With PBE, we obtain for a neutral vacancy on the W sublattice in WNbTa2C4 (P3m1, no. 156) (periodic cell with 32 atoms) a DOS within ~0.4 eV of E_F of 0.267 states/eV per atom.
Calculations on a Ni-for-Co substitution in L21 SnCo2Ti (25% Ni substitution) with PBEsol yield a DOS within ~0.4 eV of E_F of 0.734 states/eV per atom, a total magnetic moment per cell of 2.727 Bohr magnetons and a maximum site-projected spin moment of 1.097 Bohr magnetons.
Calculations on a neutral vacancy on the W sublattice (next to 2 Ge and 8 Si) in W3Ge2Si4 (Fmm2, no. 42) (periodic cell with 27 atoms) with PBEsol yield a DOS within ~0.4 eV of E_F of 0.187 states/eV per atom.
With PBEsol, we obtain for AlGa4N4P (R3m, no. 160) a DOS within ~0.4 eV of E_F of 0.083 states/eV per atom.